Calculated properties

* trigonal TlSbO₃ (space group No. 162): an optimally tuned hybrid (PBE-based) optimally tuned short-range exact-exchange fraction 55.1 %, mean-square spread of the Wannier orbital chosen for optimal tuning 2.39 Å²
* monoclinic LiAl₃Ti₂O₉ (space group No. 12): DFT (r2SCAN) ΔH_f -3.16 eV atom⁻¹
* B2 YIn, (210) surface plane: DFT (r2SCAN) surface energy 1.08 J m⁻²
* tetragonal Sn₂TeO₇ (space group No. 122): hybrid DFT (HSE06) calculated E_g 2.34 eV
* trigonal MgSiCl (space group No. 164), (0001) surface plane: r²SCAN+rVV10 surface energy 0.09 J m⁻²
* as-grown Ge:Ga (Ga concentration 10^20 cm⁻³, growth at 650 °C): VASP (PBEsol with hybrid band edges) (remark: in holes, at the solubility limit) log₁₀(doping limit/cm⁻³) 20.44
* orthorhombic Ba₄Ge₄H (space group No. 59): r²SCAN+rVV10 density ρ 5.29 g/cc, formation energy with respect to competing phases -1 meV per atom, cohesive energy 3.77 eV atom⁻¹, total DOS at the Fermi energy 0.17 per eV per atom
* LuIrSi3 (space group I4mm): DFT (r2SCAN) calculated E_g 0.00 eV
* BaRu2Ge2 (space group Fddd): DFT (PBE) average volume per atom 21.9 Å3/atom
* Ru: the Ru(0001) surface with 1 N, 1 O, 1 Ru and 1 H added, structure 1d8caa: our DFT code (PBEsol) energy relative to the initial configuration -1.42 eV
* tetragonal Er₂NiBi₂ (space group No. 115), (001) surface plane: learned potential, on a structure that it relaxed and DFT didn't ΔE_ads of H* (MLFF energy, MLFF-optimised geometry) 0.69 eV, CH₃ adsorption energy from relaxation with a machine-learned potential 0.99 eV, ΔE_ads(H) − ΔE_ads(CH₃) (MLIP energies, MLIP-relaxed geometry) -0.30 eV
* pyrochlore Y₂Pt₂O₇: DFT (r2SCAN) ΔH_f -2.25 eV atom⁻¹
* boron-doped silicon with a dopant concentration of 10^19.3 cm⁻³, grown at 1200 °C under a hydrogen partial pressure of 10^0 bar and subsequently annealed at 600 °C: VASP (PBEsol) base-10 logarithm of the hole concentration per cm³ 19.30, acceptor energy level 0.0263 eV, log₁₀(solubility/cm⁻³) 20.22, supersaturation of the dopant -0.314 eV
* GaP grown at 900 °C with anion share 0.5, incorporating 33% GaAs and 10^17.5 beryllium atoms per cm³: our DFT code (r²SCAN) (remark: an upper limit) log10 of the compensating charge density in cm⁻³ 12
* monoclinic TiSeCl (space group No. 11): r²SCAN+rVV10 exfoliation energy per unit area 16.6 meV/Å²
* tetragonal YSb₂O₄Cl (space group No. 123): DFT (r2SCAN) hydrogenic donor ionization energy E_D 3.30 meV, donor Bohr radius 56.6 angstrom, total (electronic + ionic) dielectric constant ε_0 for screening of a point charge 39.6
* RhCu6Au (space group Immm): DFT (r2SCAN) average volume per atom 12.7 Å3/atom
* Ac4(AsO3)3(AsO4) (space group P1), neutral O vacancy, O-rich: DFT (r2SCAN) E_f 2.41 eV
* Cu Σ5(310) with Mo and Nb: DFT (PBE) W_sep 2.98 J m⁻², energy of segregation -1.30 eV per solute, GB embrittlement potency -0.391 eV per solute, segregation energy of the most weakly bound solute -1.20 eV
* trigonal SrNiTeO₆ (space group No. 149): r²SCAN+U ΔH_f -1.66 eV atom⁻¹
* cubic cesium hexachlorogermanate (space group No. 225), (111) surface plane: HSE06, with the vacuum from r²SCAN+rVV10 ionization energy I from DFT-HSE06 7.41 eV, depth of the HSE06 conduction band minimum below the vacuum level 3.95 eV
* Sr2MgF6 (space group C2/c): DFT (r2SCAN) calculated E_g 7.23 eV
* hexagonal BaAlGe (space group No. 187): DFT (r2SCAN) ΔH_f -0.57 eV atom⁻¹
* orthorhombic Cs₇BiTe (space group No. 38): r²SCAN+rVV10 average volume per atom 64.1 Å3/atom